{"formula": "gas-phase ion-pair formation e⁻ + PtMe3(NH2) → PtMe2(NH2)⁺ + CH3⁻ + e⁻", "xc": "CCSD(T)//ωB97X-D3(BJ)", "remark": "not checked against measurements", "0 K thermochemical limit for the reaction [eV]": 9.32}
{"formula": "gas-phase dissociative electron attachment e⁻ + GeMe3(dmp) → GeMe2(dmp)⁻ + CH3", "case": "dmp: 3-dimethylaminopropyl", "xc": "B2GP-PLYP-D3(BJ)//ωB97X-D3(BJ)", "remark": "not checked against measurements", "0 K thermochemical limit for the reaction [eV]": 2.14}
{"formula": "gas-phase dissociative ionization e⁻ + WCl4(OiPr)2 → WCl4(OiPr) + OiPr⁺ (rearranged) + 2 e⁻", "xc": "ωB97M-V//ωB97X-D3(BJ)", "remark": "not checked against measurements", "0 K thermochemical limit for the reaction [eV]": 8.36}
{"formula": "Cl atom elimination upon electron attachment to isolated ScCl3(AsH3) yielding ScCl2(AsH3)⁻ as fragments held weakly together", "xc": "ωB97M-V//ωB97X-D3(BJ)", "remark": "not checked against measurements", "0 K thermochemical limit for the reaction [eV]": 4.17}
{"formula": "gas-phase ion-pair formation e⁻ + SnMe3(NHMe) → SnMe2(NHMe)⁺ + CH3⁻ + e⁻", "xc": "CCSD(T)//ωB97X-D3(BJ)", "remark": "not checked against measurements", "0 K thermochemical limit for the reaction [eV]": 8.87}
{"formula": "the gas-phase ion-pair formation e⁻ + Mo(NtBu)(NMe2)2 → Mo(NtBu)(NMe2)⁻ + NMe2⁺ (rearranged) + e⁻", "xc": "PBE0-D3(BJ)//ωB97X-D3(BJ)", "remark": "not checked against measurements; a ground state's spin is unsure", "0 K thermochemical limit for the reaction [eV]": 8.18}
{"formula": "gas-phase dissociative electron attachment e⁻ + AlMe2(hmds) → AlMe(hmds) + CH3⁻", "case": "hmds: bis(trimethylsilyl)amido", "xc": "ωB97M-V//ωB97X-D3(BJ)", "remark": "not checked against measurements", "0 K thermochemical limit for the reaction [eV]": 3.66}
{"formula": "gas-phase dissociative electron attachment e⁻ + Ta(NtBu)(NH2) → Ta(NtBu) + NH2⁻", "xc": "CCSD(T)//ωB97X-D3(BJ)", "remark": "not checked against measurements; spin-contaminated", "0 K thermochemical limit for the reaction [eV]": 3.37}
{"formula": "the gas-phase dissociative ionization e⁻ + SnH3(NMe2) → SnH3 + NMe2⁺ (rearranged) + 2 e⁻", "xc": "PBE0-D3(BJ)//ωB97X-D3(BJ)", "remark": "not checked against measurements", "0 K thermochemical limit for the reaction [eV]": 8.28}
{"formula": "the gas-phase dissociative electron attachment e⁻ + Nb(tBu)Cl4 → Nb(tBu)Cl3 + Cl⁻", "xc": "r²SCAN-D4//ωB97X-D3(BJ)", "remark": "not checked against measurements", "0 K thermochemical limit for the reaction [eV]": -0.45}
{"formula": "gas-phase ion-pair formation e⁻ + Te(NEt2)(OH) → Te(NEt2)⁺ + OH⁻ + e⁻", "xc": "r²SCAN-D4//ωB97X-D3(BJ)", "remark": "not checked against measurements; a ground state's spin is unsure", "0 K thermochemical limit for the reaction [eV]": 8.19}
{"formula": "gas-phase dissociative ionization e⁻ + MgCp(SiH3) → MgCp + SiH3⁺ + 2 e⁻", "xc": "CCSD(T)//ωB97X-D3(BJ)", "remark": "not checked against measurements", "0 K thermochemical limit for the reaction [eV]": 10.74}
{"formula": "gas-phase dissociative ionization e⁻ + SbMe2(NHtBu) → SbMe(NHtBu)⁺ + CH3 + 2 e⁻", "xc": "PBE0-D3(BJ)//ωB97X-D3(BJ)", "remark": "not checked against measurements", "0 K thermochemical limit for the reaction [eV]": 8.71}
{"formula": "the gas-phase dissociative electron attachment e⁻ + SnCl3(NHMe) → SnCl3⁻ + NHMe", "xc": "CCSD(T)//ωB97X-D3(BJ)", "remark": "not checked against measurements", "0 K thermochemical limit for the reaction [eV]": -1.27}
{"formula": "gas-phase ion-pair formation e⁻ + VH(NHMe)3 → VH(NHMe)2⁻ + NHMe⁺ (rearranged) + e⁻", "xc": "PBE0-D3(BJ)//ωB97X-D3(BJ)", "remark": "not checked against measurements", "0 K thermochemical limit for the reaction [eV]": 8.45}